SevenNet-l3i5 (machine-learned potential) gives Mn2CoGa (F-43m) (+2.4% biaxial strain in the (111) plane) (remark: without LO-TO splitting) a highest Γ-point phonon frequency of 226 cm⁻¹. rVV10 predicts that CS14 (R-3m, No. 166) (pressurized to 6 GPa) (remark: without LO-TO splitting) has a highest Γ-point phonon frequency of 1489 cm⁻¹. GGA-PBEsol predicts that GaAl3P3Sb (Cm, No. 8) (uniaxial strain ε = -1% along [010]) (remark: without LO-TO splitting) has a highest Γ-point phonon frequency of 421 cm⁻¹. PET-OMat-S (machine-learned potential) gives Si3C (Imm2, No. 44) (remark: without LO-TO splitting) a highest Γ-point phonon frequency of 645 cm⁻¹. rVV10 predicts that SbS2 (C2/m) (remark: without LO-TO splitting) has a highest Γ-point phonon frequency of 443 cm⁻¹. PET-OMat-S (machine-learned potential) gives Al2Cu3Ge (R-3m, No. 166) (remark: without LO-TO splitting) a highest Γ-point phonon frequency of 331 cm⁻¹. GAM gives HfPt2Au (P4/mmm, No. 123) (keeping the HfPt2Ni lattice) (remark: without LO-TO splitting) a highest Γ-point phonon frequency of 201 cm⁻¹. HSE predicts that HfMnCuRh (F-43m) (on the lattice of HfMnIrRh) (remark: without LO-TO splitting) has a highest Γ-point phonon frequency of 201 cm⁻¹. HSE predicts that CaZrCl6 (Fm-3m, No. 225) (remark: without LO-TO splitting) has a highest Γ-point phonon frequency of 354 cm⁻¹. r²SCAN+D3(BJ) predicts that Ge4SF6 (R3, No. 146) (remark: without LO-TO splitting) has a highest Γ-point phonon frequency of 535 cm⁻¹. GGA-PBEsol predicts that Ta2CrMn2Fe (C2/m, No. 12) (remark: without LO-TO splitting) has a highest Γ-point phonon frequency of 364 cm⁻¹. HSE predicts that Cd4MnSe2Te3 (Imm2, No. 44) (remark: not the ground state; without LO-TO splitting) has a highest Γ-point phonon frequency of 201 cm⁻¹. MACE-MPA-0 (machine-learned potential) predicts that Ta2Mo3Ni (R-3m) (remark: without LO-TO splitting) has a highest Γ-point phonon frequency of 252 cm⁻¹. B1WC predicts that Rb2NaRhF6 (Fm-3m, No. 225) (remark: without LO-TO splitting) has a highest Γ-point phonon frequency of 562 cm⁻¹. HSE predicts that MnCo (Pm-3m) (+3.6% biaxial strain in the (110) plane) (remark: doubtful; without LO-TO splitting) has a highest Γ-point phonon frequency of 271 cm⁻¹. GGA-PBEsol gives KLi2Sb (R3m) (remark: without LO-TO splitting) a highest Γ-point phonon frequency of 396 cm⁻¹.